Simulation summary

- ordered Ta0.5Nb0.5 in P4/nmm, P4/nmm ordering, 75% unlike pairs: GGA-PBE density of states within about 0.4 eV of the Fermi level 1.374 states/eV per atom, energy relative to the P4/nmm order with 25% unlike pairs -0.940 meV/atom
- ordered Si3.5Ge0.5C3 in Imm2, under uniaxial strain of +0.8% in the [001] direction: GGA-PBE density of states within about 0.4 eV of the Fermi level 0.074 states/eV per atom, energy relative to the unstrained cell 0.484 meV/atom, uniaxial stress, positive in tension 1.876 GPa
- BaLaC12 in P4/mmm: rev-vdW-DF2 density of states within about 0.4 eV of the Fermi level 0.664 states/eV per atom
- In3NAsSb in P3m1, at 1.5 GPa: revPBE+D3(BJ) density of states within about 0.4 eV of the Fermi level 0.142 states/eV per atom
- Th2GaH4 in I4/mcm: GGA-PBEsol density of states within about 0.4 eV of the Fermi level 0.284 states/eV per atom, shear modulus (Hill average) 65.51 GPa, Young's modulus (Hill average) 163.5 GPa, elastic constant C11 191.1 GPa, elastic constant C12 63.13 GPa, elastic constant C13 64.68 GPa
- W2MoVS8 in Pmm2, -2% uniaxial strain along [001]: GFN1-xTB (tight binding) density of states within about 0.4 eV of the Fermi level 0.425 states/eV per atom, energy relative to the unstrained cell 3.257 meV/atom, uniaxial stress, positive in tension -3.256 GPa
- InB5N5P in P3m1: LDA density of states within about 0.4 eV of the Fermi level 0.145 states/eV per atom
- ordered Cd0.5Mg0.5Te in P4/mmm: GGA-PBEsol (remark: doubtful) density of states within about 0.4 eV of the Fermi level 0.222 states/eV per atom